First-principles data

Q: What does r²SCAN give for Hf4NbC5 (R-3m)?
A: The net moment is 0.00 μB/atom.

Task: estimate the r²SCAN result for half-Heusler MnCoSb (no spin).
Answer: density 8.59 g/cm³, cohesive energy 2.95 eV/atom and states at Fermi level 2.981 per eV per atom

Task: estimate the r²SCAN result for Zr₂Ti₃Ge₄ (Pnma).
Answer: energy of formation -0.89 eV/atom

Q: What does r²SCAN give for TiCoPt (P4/nmm)?
A: The shear modulus is 57 GPa and the Young's modulus is 155 GPa.